First-principles data

Compound	Space group	System	Method	Remark	Result	measured
Y2MoAl3	R-3m	-	DFT (LDA)	-	calculated bandgap energy 0.00 eV	-
ZnLaSn	I4/mmm	-	DFT (r2SCAN)	-	directionally averaged bare plasma frequency 2.868 eV; intraband plasma energy for polarisation parallel to the basal plane 3.079 eV; bare c-axis plasma frequency ωp,c 2.391 eV; orientation-averaged ρλ product 26.31 10⁻¹⁶ Ω m²; ab-plane ρ × λ 24.65 10⁻¹⁶ Ω m²; out-of-plane (c-axis) ρλ product 30.41 10⁻¹⁶ Ω m²	-
TaZrCrMo3	R3m	-	DFT (r2SCAN)	-	formation energy from the elements 0.01 eV per atom	-
B20 MnSi	P213	+1.5% biaxial strain in the (001) plane	optB86b-vdW	-	mean density of states in a window of roughly ±0.2 eV centred on EF 0.702 states/eV per atom; spin polarization P close to the Fermi level -47.52 %; maximum local spin moment 1.047 μ_B	unstrained MnSi (B20, P213): ordered moment = 0.4 μB (for Mn, approximate, low-temperature helical phase)
RbKCd2As2	C2/m	-	DFT-PBEsol	-	volume per atom 30.4 Å³/atom	-
CsCuSe	Cmcm	-1.2% uniaxial strain along [100]	PBE0+SOC	without LO-TO splitting	highest Γ-point phonon frequency 326 cm^-1	-
AuP	Imma	-	PBEsol+D3(BJ)	-	calculated bandgap energy 0.00 eV	-
Sr3In4O9	R32	-	DFT (r2SCAN)	-	formation energy from the elements -2.24 eV per atom	-
Sr3La3P3TeSe2	Cm	-	MS2	doubtful: it includes the strain energy of another functional's geometry	mixing enthalpy with respect to R3m SrLaPSe and R3m SrLaPTe 8.642 meV atom⁻¹	-
In2Ga3As4Sb	R3m	-	DFT (LDA)	-	volume per atom 25.5 Å³/atom	-
CrB3	R-3m	-	DFT (r2SCAN)	-	D_calc 4.437 g cm⁻³; average nearest-neighbor distance 1.827 angstrom; length of lattice vector a 5.128 angstrom; length of lattice vector c 8.325 angstrom; ⟨d⟩ from the Cr site to its 12 NNs 2.202 angstrom	-
AgAlSn	F-43m	on the lattice of PtAlSn	hybrid DFT (HSE06)	without LO-TO splitting	highest Γ-point phonon frequency 223 cm^-1	-
TaNbN	P4/nmm	-	DFT (r2SCAN)	without LO-TO splitting	highest Γ-point phonon frequency 564 cm^-1	-
Lu2TiO5	C2/c	-	WC	-	conduction-band effective mass 3.01 m_e	-
LuNi2Ge2	Fmmm	-	hybrid DFT (HSE06)	-	mean density of states in a window of roughly ±0.4 eV centred on EF 0.419 states/eV per atom; maximum phonon frequency at Γ (simulation cell) 266.7 cm^-1	-
MgZrAuAg	F-43m	-	PBEsol+SOC	-	lowest zone-center optical phonon frequency (negative if imaginary) 83.93 cm^-1	-
rubidium hydrosulfide	P2_1/m	on the lattice of CsHS	hybrid DFT (HSE06)	-	calculated minimum direct band gap 3.892 eV	-
ordered AlAs0.5Sb0.5	P3m1	at 1.5 GPa	DFT-PBEsol	-	volume per atom 25.3 Å³/atom	-
ordered Cs0.5Na0.5I	P4/nmm	-	hybrid DFT (HSE06)	-	volume per atom 49.2 Å³/atom	-
Ba3Sc2S6	I4/mmm	-	DFT-PBEsol	-	volume per atom 26.7 Å³/atom	-
Rb2I2BrCl	P-1	2 + 2 superlattice	DFT (r2SCAN)	-	D_calc 3.429 g cm⁻³; average nearest-neighbor distance 3.074 angstrom; length of lattice vector a 4.733 angstrom; b-axis length 9.473 angstrom; length of lattice vector c 11.91 angstrom; avg. distance from Cl to its 6 NNs 3.282 angstrom	-
Ti2Ir	I4/mcm	on the lattice of Zr2Ir	AM05	-	mean density of states in a window of roughly ±0.2 eV centred on EF 1.339 states/eV per atom	-
Cs2KInBr4	P2/m	-	DFT-PBEsol	doubtful	directionally averaged hole effective mass (harmonic mean) 1.127 m_e	-
L12 TiCo3	Pm-3m	+2.4% biaxial strain in the (110) plane	DFT-PBEsol	-	calculated bandgap energy 0.00 eV	-
V5MoSi2	P-4m2	-	optB86b-vdW	doubtful: it includes the strain energy of another functional's geometry	formation energy from the elements -0.47 eV per atom	-
Cs2NaGaH6	Fm-3m	-	LDA (VWN)	-	calculated minimum direct band gap 1.258 eV	-
ordered BeSe0.5Te0.5	I-42d	+2.25% biaxial strain in the (100) plane	MACE-MPA-0+D3(BJ) (machine-learned potential)	-	volume per atom 19.9 Å³/atom	-
Cs4Zn2SnSi	Amm2	-	hybrid DFT (HSE06)	-	calculated bandgap energy 0.89 eV	-
YPd3Ga4	P4/mmm	-	DFT-PBEsol	-	formation energy from the elements -0.63 eV per atom	-
Ge4C	R3m	+2% biaxial strain in the (0001) plane	DFT (r2SCAN)	without LO-TO splitting	highest Γ-point phonon frequency 632 cm^-1	-
TaRu2Al	I-4m2	-	DFT-PBEsol	-	formation energy from the elements -0.39 eV per atom	-
Eu4AgAs	Cmmm	-	HISS	-	net magnetic moment μ 4.98 Bohr magnetons per atom	-